According to r²SCAN, GdP (space group Fm-3m) has an average Bader volume of Gd of 17.3 Å³ and an average Bader volume of P of 30.1 Å³.
According to r²SCAN, La3Ir (space group Pnma) has a fractional change in magnetic moment per fractional change in volume of 2.42 and a B of 36.9 GPa.
According to r²SCAN+rVV10, the 193Ir Mössbauer spectrum of Pd₃IrSe₈ (space group R-3m, no. 166) has an Ir IS vs. Ir metal of -0.49 mm/s.
According to r²SCAN+rVV10, C₈H₁₂FeKN₈ (space group C2/c, no. 15) has a per-atom electron population of the occupied K(3p) states of 6.0, a potassium 3p band centre (filled states only, valence band top at zero) of -11.49 eV, a per-atom electron population of the occupied Fe(3d) states of 6.6, an iron 3d band centre (filled states only, valence band top at zero) of -2.21 eV, a per-atom electron population of the occupied C(2p) states of 2.7 and a carbon 2p band centre (filled states only, valence band top at zero) of -3.92 eV.